{"compound": "α-cristobalite SiO2(101) with 4.9 single silanols per nm²", "system": "reaction O-SbI2* + H2O → O-SbI(OH)* + HI (co-reactant's ligand exchange; following O-H* + SbI3 → O-SbI2* + HI; the grafted Sb is bonded to one O of the surface), 1.63 nm² cell", "method": "RPBE//r²SCAN+rVV10", "remark": "not checked against measurements", "adsorption energy before reaction (negative if bound) [eV]": -0.38, "reaction energy (from the separated reactants to the separated products) [eV]": 0.54, "reaction energy (from the separated reactants to the adsorbed products, before desorption) [eV]": 0.53, "desorption energy of the gaseous product [eV]": 0.01}